Simulation summary

tetragonal Ruddlesden-Popper Sr$_3$Hf$_2$O$_7$ [I4/mmm, tetragonal] was studied in r²SCAN, where its shear modulus equals 86 GPa and its Young's modulus equals 216 GPa. Ga2AlTe3 [C2/m] was studied in r²SCAN+rVV10, where its shear modulus equals 14 GPa and its Young's modulus equals 34 GPa. Within r²SCAN, the La-Sn compound La$_5$Sn$_3$ [P6$_3$/mcm, hexagonal] is found to have a shear modulus of 26 GPa and a Young's modulus of 67 GPa. Within r²SCAN, HfPdH [P4/nmm] is found to have a shear modulus of 56 GPa and a Young's modulus of 150 GPa. the thorium aluminum silicide Th$_2$AlSi$_2$ [P4/mbm, tetragonal] was studied in r²SCAN, where its shear modulus equals 57 GPa and its Young's modulus equals 143 GPa. Within r²SCAN, LaFeSi [P4/nmm] is found to have a shear modulus of 31 GPa and a Young's modulus of 79 GPa. Within r²SCAN+rVV10, diaspore-type ScO(OH) is found to have a shear modulus of 61 GPa and a Young's modulus of 155 GPa. SmCrTeO$_6$ [P$\bar{3}$1c, trigonal] was studied in r²SCAN+U, where its shear modulus equals 74 GPa and its Young's modulus equals 192 GPa. Within r²SCAN, Y3Ni6Ge2 [Im-3m] is found to have a shear modulus of 68 GPa and a Young's modulus of 173 GPa. Within r²SCAN, Ti2Fe3Pt3 [Pmmm] is found to have a shear modulus of 79 GPa and a Young's modulus of 210 GPa. Within r²SCAN+rVV10, Na$_2$GeS$_3$ [P2$_1$/c, monoclinic] is found to have a shear modulus of 13 GPa and a Young's modulus of 33 GPa. Within r²SCAN, the Rb-Mg-Sn compound RbMg$_4$Sn$_3$ [P4/mmm, tetragonal] is found to have a shear modulus of 25 GPa and a Young's modulus of 62 GPa. the cadmium tin selenide Cd$_2$SnSe$_4$ [I$\bar{4}$, tetragonal] was studied in r²SCAN+rVV10, where its shear modulus equals 16 GPa and its Young's modulus equals 42 GPa. Within r²SCAN+rVV10, the strontium yttrium scandium telluride SrYScTe$_4$ [Pnma, orthorhombic] is found to have a shear modulus of 24 GPa and a Young's modulus of 61 GPa. antiperovskite Mn$_3$PdN [Pm$\bar{3}$m, cubic] was studied in r²SCAN, where its shear modulus equals 77 GPa and its Young's modulus equals 193 GPa. Within r²SCAN, WC-type ZrSe is found to have a shear modulus of 77.7 GPa and a Young's modulus of 193 GPa.